TaPd₂Ni (P4/mmm), (001)-plane biaxial strain: -2.4% | DFT-PBEsol | volume 14 Å³/atom
CuPtF₆ (R-3), +2% strain along [0001], no Poisson relaxation | SevenNet-0 (machine-learned potential) | energy relative to the unstrained cell 1.024 meV/atom | uniaxial stress, positive in tension 1.260 GPa
MgInGa₄O₈ (F-43m) | MACE-MPA-0 (machine-learned potential) | lowest optical phonon at the zone centre (negative if imaginary) 113.8 cm⁻¹
TaRhNi4 (F-43m) | DFT-r2SCAN (remark: without LO-TO splitting) | top optical phonon 433 cm-1
SrZn₂SnSi (I4mm), cell parameters taken from SrZn₂GaSi | DFT-PBEsol | resistivity times mean free path, ρλ (along c) 26.79 10⁻¹⁶ Ω m²
Ba₂SeH₂ (I4/mmm), (100)-plane biaxial strain: +0.5% | PET-OMat-S+D3(BJ) (machine-learned potential) (remark: without LO-TO splitting) | top optical phonon 838 cm-1
LaAuZn₃ (I4mm) | optB86b-vdW | density of states within about 0.2 eV of the Fermi level 0.717 states/eV per atom
Hf3PtSe8 (P-3m1) | HSEsol+SOC | computed smallest direct gap 1.592 eV
TiTaCSi (Pmm2) | PET-MAD-S 1.6 (machine-learned potential) | energy of formation -0.3 eV/atom
magnesium germanium nitride (MgGeN₂) (R3m), (10-10)-plane biaxial strain: +2% | DFT-r2SCAN | energy relative to the unstrained cell 8.176 meV/atom | mean in-plane stress, positive in tension 5.512 GPa
TaNbTi (Imma), cell parameters taken from TaNbMn | DFT-PBEsol | mean distance to the nearest neighbour 2.637 Å | mean distance from the Ti site to its 12 nearest neighbours 2.764 Å
GeSi₉ (R3m) | DFT-PBEsol | computed band gap 0.4 eV